First-principles data

* amorphous SiO2 with 4.1×10¹⁴ OH/cm², reaction O-H* + MoF6 → O-MoF5* + HF at a full inhibitor layer of butylphosphonic acid (bound by BuPO3H2 + OH* → PC4H10O3* + H2O; 3.4 per nm²), 1.45 nm² surface unit cell, gas-phase pressure of 10 Pa: transition-state theory on HSE06-D3(BJ)//r2SCAN+rVV10 (remark: not checked against measurements; one patch of a glass that a learned potential made; the slab has a lower form; with estimated vibrations) log10 of the rate constant from the adsorbed state in s⁻¹ at 400 °C -7.8